We ran r²SCAN ΔSCF on r²SCAN+rVV10 geometries on a Si atom (bonded to 2 H and 2 Cl, and to O of the surface) of intact adsorbed SiH2Cl2 on AlN(0001) with 75% OH and 25% H<sub>2</sub>O on the top-layer Al sites (1.00 nm⁻² coverage) (remark: not checked against measurements; the slab has an unscreened polarization field; the surface is metastable, as it has a lower form; at best metastable, as a reacted form is lower; a bond of the surface opens) and found that its Si 2p3/2 BE shift relative to gas-phase SiH<sub>2</sub>Cl<sub>2</sub> (Si bonded to 2 H and 2 Cl) is -2.47 eV, its initial-state component of the Si 2p3/2 chemical shift with respect to silicon bonded to 2 hydrogen and 2 chlorine atoms in gaseous SiH<sub>2</sub>Cl<sub>2</sub> is -1.16 eV and its Si 2p3/2 final-state shift with respect to Si bonded to 2 H and 2 Cl in the free SiH<sub>2</sub>Cl<sub>2</sub> molecule is -1.31 eV.